Computed values

| Crystal | Symmetry | Case | Theory | Remark | Result |
|---|---|---|---|---|---|
| the reaction (Cp)* → cyclo[CCHCHCHCH]* + H* on Al-terminated RuAl(100) | - | - | RPBE//rev-vdW-DF2 | not checked against measurements | reaction energy relative to isolated adsorbed species, without coadsorbate interactions 0.44 eV |
| Al | Fm-3m, No. 225 | jump of one solute Sb atom into a neighboring Al vacancy, migration path of 2.83 Å, initial-to-final site vector (0, 0.5, 0.5) in crystal coordinates | PBEsol + a wind-force scattering model | the same calculation in r2SCAN missed its lab check | electron-wind parameter K = ρZ_wind for I ∥ jump vector, counted negative when the wind drives the atom along the electron flow -306 μΩ-cm |
| N on O's site in amorphous In-Ga-Zn oxide (In:Ga:Zn = 1:2:1) | - | at an O site originally bonded to Ga at 1.86 Å, In at 2.06 Å, In at 2.16 Å | DD-PBE0 | a learned potential made the glass; not checked against measurements, and a related check on crystals missed; a single hole may be bound too weakly; one site in one model; may include the glass's own relaxation | (0/1+) donor level below the conduction band 1.57 eV; (1-/0) acceptor level below the conduction band 1.13 eV; (0/1+) donor level above the valence band 2.20 eV; (1-/0) acceptor level above the valence band 2.63 eV |
| O-site vacancy in 1:5 Ga:Zn amorphous oxide (cation atomic ratio) | - | average over sites | HISS | a learned potential made the glass; not checked against measurements; in r2SCAN it would probably ionise first at most sites; a larger cell would probably lower r2SCAN's barrier at most sites | lowest single-hop migration barrier of the vacancy in charge state 0 1.97 eV |
| NiSi | Pnma, No. 62 | free-standing 0.64 nm diameter [100] nanowire, 14 atoms per unit cell, composition Ni7Si7 | PBEsol on rescaled r²SCAN geometries | partly reconstructed from the ideal cut; functionals differ widely on its moments | maximum magnetic moment per atomic site 0.00 μ_B |
| thermal ALD of Mo on Mo(110) from MoBr4, then (CH3)2NNH2 | - | doses: 10 Pa for 2 s then 100 Pa for 10 s, with 5 s purges | a mean-field microkinetic model on r²SCAN+rVV10//rev-vdW-DF2 (worse than guessing on published processes) | this model missed its lab check; no growth of Mo, with solid C favoured; that may be false, as this functional puts deposition too far uphill | net Mo gain per ALD cycle at a substrate temperature of 400 °C 0.00 atoms/nm² |
| free-standing (101) slab of tetragonal (P42/nmc) Hf0.5Zr0.5O2 with 5 cation layers | - | indexing basis (a, b, c) = (3.6, 3.6, 5.2) Å, interleaved Hf and Zr planes, ε∥ = +3% (biaxial), both faces bare | r²SCAN+rVV10 | not checked against measurements; it may have no barrier to the lower form; only metastable | layer-averaged bond length for cation layer 1 (layer 1 at the positive polar face) 2.125 Å; layer-averaged bond length for cation layer 2 (layer 1 at the positive polar face) 2.135 Å; layer-averaged bond length for cation layer 3 (layer 1 at the positive polar face) 2.135 Å; layer-averaged bond length for cation layer 4 (layer 1 at the positive polar face) 2.135 Å; layer-averaged bond length for cation layer 5 (layer 1 at the positive polar face) 2.119 Å |
| monoclinic HfO2 | P21/c, No. 14 | Si_Hf | DD-RSH-CAM | - | Si–O nearest-neighbour bond length for charge +4 1.67 Å; displacement of Si from the lattice site in charge state +4 0.58 Å; Si–O nearest-neighbour bond length for charge +2 1.63 Å; displacement of Si from the lattice site in charge state +2 0.65 Å; Si–O nearest-neighbour bond length for charge 0 1.63 Å; displacement of Si from the lattice site in charge state 0 0.53 Å |